| Compound | Symmetry | Functional | V/N [Å³ per atom] |
|---|---|---|---|
| HfS | #186 | r2SCAN | 20.8 |